First-principles data

zincblende BP by DFT-PBEsol -> electron effective mass m* 0.31 m_0; vs experiment: electron mass = 0.67 m_e (zincblende, 300 K)
Al3P2As (I-4m2, no. 119), with the lattice vectors of Ga3P2As by DFT-r2SCAN (remark: doubtful) -> electron effective mass m* 0.32 m_0
AlBN2 (P-4m2), +1.5% shear strain between [001] and [100] by TPSS -> electron effective mass m* 0.41 m_0
Al3BN4 (Cm, no. 8) by DFT (LDA) (remark: doubtful) -> electron effective mass m* 0.73 m_0
rocksalt SrSe, +1.5% strain along [001], no Poisson relaxation by WC (remark: doubtful) -> electron effective mass m* 0.38 m_0
GeSSe (P3m1, no. 156) by LAK -> electron effective mass m* 0.34 m_0
zincblende BeSe, -2.25% (001) biaxial strain by DFT-PBEsol -> electron effective mass m* 0.34 m_0
AlGa3P4 (P-43m, no. 215) by DFT-PBEsol -> electron effective mass m* 0.32 m_0
ZnGeN2 (R-3m), +2.4% biaxial strain in the (0001) plane, other dimensions held by mBJ -> electron effective mass m* 0.37 m_0
delafossite InAgO2 (R-3m, no. 166), +1% equibiaxial strain in (0001), other strain components zero by DFT-PBEsol (remark: doubtful: the gap is so narrow that the bands may be inverted) -> electron effective mass m* 0.30 m_0
AlInN2 (R3m, no. 160), -3% (0001) biaxial strain by revPBE+D3(BJ) -> electron effective mass m* 0.15 m_0
antifluorite Rb2Se (Fm-3m), -1.2% biaxial strain in the (001) plane by DFT-r2SCAN -> electron effective mass m* 0.33 m_0
B1 PbSe, +2.25% (001) biaxial strain by WC (remark: doubtful: the gap is so narrow that the bands may be inverted) -> electron effective mass m* 0.10 m_0; vs experiment: unstrained PbSe (Fm-3m): electron mass = 0.07 m_e (300 K)
MgCN2 (R-3m, no. 166) by DFT-PBEsol -> electron effective mass m* 0.95 m_0
CdTe by DFT-r2SCAN -> electron effective mass m* 0.09 m_0; vs experiment: electron mass = 0.1 m_e (zincblende)
scheelite-type ZrSiO4 by SCAN (remark: doubtful) -> electron effective mass m* 3.68 m_0
YKTe2 (R-3m, no. 166), with the lattice vectors of KLaTe2 by DFT-PBEsol -> electron effective mass m* 0.57 m_0
zinc-blende AlAs (F-43m), at 1 GPa by WC -> electron effective mass m* 0.31 m_0; vs experiment: AlAs (zincblende, F-43m) at ambient pressure: electron mass = 0.35 m_e (X minimum)
B3 BeS by DFT-r2SCAN -> electron effective mass m* 0.36 m_0
ZnSiN2 (R3m, no. 160) by PBEsol+D3(BJ) -> electron effective mass m* 0.22 m_0
K4BrCl3 (Pm-3m, no. 221) by r²SCAN+D3(BJ) -> electron effective mass m* 0.43 m_0
Al3PAs2 (P3m1, no. 156), +2% equibiaxial strain in (10-10), other strain components zero by WC (remark: doubtful) -> electron effective mass m* 0.32 m_0
B3 BeTe, [111] axis strained uniaxially by -1% by PBE+D3(BJ) -> electron effective mass m* 0.28 m_0
SrGaSnH (P3m1) by PW91 -> electron effective mass m* 0.03 m_0